Simulation summary

C6H4BO2Cl (C2/c, no. 15); r2SCAN + spin-orbit coupling; valence spin splitting: 0.00 meV; valence spin splitting coefficient α: 0.00 eV Å; conduction spin splitting: 0.00 meV; conduction spin splitting coefficient α: 0.00 eV Å
BiMg2H (Pnma, no. 62); r2SCAN + spin-orbit coupling; valence spin splitting: 0.00 meV; valence spin splitting coefficient α: 0.00 eV Å; conduction spin splitting: 0.00 meV; conduction spin splitting coefficient α: 0.00 eV Å
Ba2GaHP4O14 (P-1); r2SCAN + spin-orbit coupling; valence spin splitting: 0.00 meV; valence spin splitting coefficient α: 0.00 eV Å; conduction spin splitting: 0.00 meV; conduction spin splitting coefficient α: 0.00 eV Å
RaYF5 (C2/c); r2SCAN + spin-orbit coupling; valence spin splitting: 0.00 meV; valence spin splitting coefficient α: 0.00 eV Å; conduction spin splitting: 0.00 meV; conduction spin splitting coefficient α: 0.00 eV Å
cesium tribromide (CsBr3) (Pnma, no. 62); r2SCAN + spin-orbit coupling; valence spin splitting: 0.00 meV; valence spin splitting coefficient α: 0.00 eV Å; conduction spin splitting: 0.00 meV; conduction spin splitting coefficient α: 0.00 eV Å
C22H30N2O12 (P-1); r2SCAN + spin-orbit coupling; valence spin splitting: 0.00 meV; valence spin splitting coefficient α: 0.00 eV Å; conduction spin splitting: 0.00 meV; conduction spin splitting coefficient α: 0.00 eV Å
C14H8Cu2N6O (C2/c, no. 15); r2SCAN + spin-orbit coupling; valence spin splitting: 0.00 meV; valence spin splitting coefficient α: 0.00 eV Å; conduction spin splitting: 0.00 meV; conduction spin splitting coefficient α: 0.00 eV Å
zinc diphosphate (Zn2P2O7) (P-1, no. 2); r2SCAN + spin-orbit coupling; valence spin splitting: 0.00 meV; valence spin splitting coefficient α: 0.00 eV Å; conduction spin splitting: 0.00 meV; conduction spin splitting coefficient α: 0.00 eV Å
CsHP2O6 (P-1, no. 2); r2SCAN + spin-orbit coupling; valence spin splitting: 0.00 meV; valence spin splitting coefficient α: 0.00 eV Å; conduction spin splitting: 0.00 meV; conduction spin splitting coefficient α: 0.00 eV Å
CaGeP2 (I-42d, no. 122); r2SCAN + spin-orbit coupling; valence spin splitting: 0.00 meV; conduction spin splitting: 5 meV
C12H13O9Rb (P-1); r2SCAN + spin-orbit coupling; valence spin splitting: 0.00 meV; valence spin splitting coefficient α: 0.00 eV Å; conduction spin splitting: 0.00 meV; conduction spin splitting coefficient α: 0.00 eV Å
C8H16N2NiS2 (C2/c, no. 15); r2SCAN + spin-orbit coupling; valence spin splitting: 0.00 meV; valence spin splitting coefficient α: 0.00 eV Å; conduction spin splitting: 0.00 meV; conduction spin splitting coefficient α: 0.00 eV Å
Bi2KSbO6 (R3, no. 146); r2SCAN + spin-orbit coupling; valence spin splitting: 24 meV; valence spin splitting coefficient α: 0.14 eV Å; conduction spin splitting: 550 meV
CsAlSe2O8 (C2/m, no. 12); r2SCAN + spin-orbit coupling; valence spin splitting: 0.00 meV; valence spin splitting coefficient α: 0.00 eV Å; conduction spin splitting: 0.00 meV; conduction spin splitting coefficient α: 0.00 eV Å
Mo3Mg2O8 (P63mc, no. 186); r2SCAN + spin-orbit coupling; valence spin splitting: 3 meV; conduction spin splitting: 0.00 meV
LuLiOSe (P4/nmm, no. 129); r2SCAN + spin-orbit coupling; valence spin splitting: 0.00 meV; valence spin splitting coefficient α: 0.00 eV Å; conduction spin splitting: 0.00 meV; conduction spin splitting coefficient α: 0.00 eV Å
C8H7N3O2 (P-1); r2SCAN + spin-orbit coupling; valence spin splitting: 0.00 meV; valence spin splitting coefficient α: 0.00 eV Å; conduction spin splitting: 0.00 meV; conduction spin splitting coefficient α: 0.00 eV Å
4H-tin(IV) sulfide (P63mc, no. 186); r2SCAN + spin-orbit coupling; valence spin splitting: 1 meV; conduction spin splitting: 0.00 meV
CsBrF (I4/mmm, no. 139); r2SCAN + spin-orbit coupling; valence spin splitting: 0.00 meV; valence spin splitting coefficient α: 0.00 eV Å; conduction spin splitting: 0.00 meV; conduction spin splitting coefficient α: 0.00 eV Å
ThIBr3 (C2/m); r2SCAN + spin-orbit coupling; valence spin splitting: 0.00 meV; valence spin splitting coefficient α: 0.00 eV Å; conduction spin splitting: 0.00 meV; conduction spin splitting coefficient α: 0.00 eV Å
AuCuNa2F8 (P-1, no. 2); r2SCAN + spin-orbit coupling; valence spin splitting: 0.00 meV; valence spin splitting coefficient α: 0.00 eV Å; conduction spin splitting: 0.00 meV; conduction spin splitting coefficient α: 0.00 eV Å
C7H4IN (P21/c, no. 14); r2SCAN + spin-orbit coupling; valence spin splitting: 0.00 meV; valence spin splitting coefficient α: 0.00 eV Å; conduction spin splitting: 0.00 meV; conduction spin splitting coefficient α: 0.00 eV Å
CeRb2As2O6 (P-3m1, no. 164); r2SCAN + spin-orbit coupling; valence spin splitting: 0.00 meV; valence spin splitting coefficient α: 0.00 eV Å; conduction spin splitting: 0.00 meV; conduction spin splitting coefficient α: 0.00 eV Å
AgCuRb4P2 (C2/m, no. 12); r2SCAN + spin-orbit coupling; valence spin splitting: 0.00 meV; valence spin splitting coefficient α: 0.00 eV Å; conduction spin splitting: 0.00 meV; conduction spin splitting coefficient α: 0.00 eV Å